Computed values

Calculations on the reaction B-N + H2O → B-OH + H-N of one molecule with one B-N bond in amorphous SiBCN with 8% H (modelled as Si28B24N54C8H10) (at one 1.44 Å bond picked for a low product, with the attacked B bonded to 2 N and 1 C, and the leaving N to 1 H and 2 B at angles of 104° and 114° to the bond, at the transition state) with r2SCAN+rVV10 (remark: the glass is a bond-switching model) yield a Bader atomic charge Q of the attacked boron centre of 2.16 e, a partial charge (Bader) on the leaving N of -1.86 e, a Bader charge of the oxygen from the molecule of -1.36 e and a Bader effective charge of the H atom that undergoes transfer of 0.58 e. Calculations on the reaction B-O + HF → B-F + H-O of one molecule with one B-O bond in B- and P-doped silica glass with B:P:Si = 3:2:14 (simulated as Si28B6P4O75) (TS for a single representative bond with d(B–O) = 1.36 Å, ∠B–O–Si = 124°, attacked B bonded to 3 O, leaving O to 1 B + 1 Si) with r2SCAN+rVV10 (remark: the glass is a bond-switching model; the attacked bond doesn't fully break) yield a Bader atomic charge Q of the attacked boron centre of 2.43 e, a partial charge (Bader) on the leaving O of -1.54 e, a Bader charge of the fluorine from the molecule of -0.77 e and a Bader effective charge of the H atom that undergoes transfer of 0.68 e. With r2SCAN+rVV10, we obtain for the reaction B-N + H2 → B-H + H-N of one molecule with one B-N bond in sp²-bonded amorphous BN (pre-reaction complex at one 1.48 Å bond chosen for its low TS energy, attacked B coordinated by 3 N, leaving N by 3 B at 102° and 143° to that bond) (remark: the glass is a bond-switching model) a Bader atomic charge Q of the attacked boron centre of 2.28 e, a partial charge (Bader) on the leaving N of -2.26 e, a QTAIM charge of the molecule's attacking H atom of -0.03 e and a Bader effective charge of the H atom that undergoes transfer of 0.02 e. With r2SCAN+rVV10, we obtain for the reaction B-O + H2O → B-OH + H-O of one molecule with one B-O bond in borosilicate glass with a 4:15 molar ratio of boron to silicon (model composition Si30B8O72) (at one 1.37 Å bond picked for a low product, with the attacked B bonded to 3 O, and the leaving O to 2 B at an angle of 130° to the bond, with the molecule beside it, before it reacts) (remark: the glass is a bond-switching model) a Bader atomic charge Q of the attacked boron centre of 2.45 e, a partial charge (Bader) on the leaving O of -1.63 e, a Bader charge of the oxygen from the molecule of -1.29 e and a Bader effective charge of the H atom that undergoes transfer of 0.65 e.